{"compound": "wurtzite CdS (P63mc) with Ga on 1.39% of the Cd sites (2.8×10²⁰ cm⁻³)", "system": "periodic array of neutral dopants, at the undoped r2SCAN+rVV10 lattice, site symmetry 3m", "method": "r2SCAN", "remark": "not checked against measurements", "mean nearest-neighbour distance of gallium [Å]": 2.319, "minimum nearest-neighbor bond length d_min of Ga [Å]": 2.318, "d_max(Ga–NN) [Å]": 2.321, "magnitude of the Ga off-centring from the lattice site [Å]": 0.00, "mean bond distance between the atom to be replaced and its first neighbours in the perfect host crystal [Å]": 2.534}